Calculated properties

When a Sn_Bi center (9-fold site) in Sr5Bi3O [No. 69] (substitution level 1/12) is calculated with PBEsol, the ΔE_sub is 0.41 eV.
We ran r2SCAN on a neutral Hf_Ru center in Hf2MoRu [No. 123] (cell size N_atoms = 32) and found that its N(E) within ~0.4 eV of E_F is 0.883 states/eV per atom.
We ran optB86b-vdW on P substituting for Se (3-fold site) in PbCdSe2 [R3m] (1 in 14) and found that its total magnetization of the cell is 0.900 μB and its highest spin moment of any atom is 0.215 μB.
When a neutral Se_i center in YTlSeTe [No. 160] (supercell size: 28 atoms, reference: pure elements) is calculated with PET-OMat-S (machine-learned potential), the E_f is 0.60 eV.
We ran r2SCAN on SrAuP [No. 198] and found that its mean atomic volume is 24.2 A^3/atom.
We ran LDA on Ti6CN3 [No. 11] (remark: doubtful: it includes the strain energy of another functional's geometry) and found that its formation energy is -1.59 eV per atom.
When CaSnO3 [Cmcm] is calculated with r2SCAN+D3(BJ)-ATM (remark: doubtful), the hole eff. mass (directional harmonic avg.) is 1.379 m_0.
When Ag2Au3In [No. 5] is calculated with PBEsol, the mean atomic volume is 17.5 A^3/atom.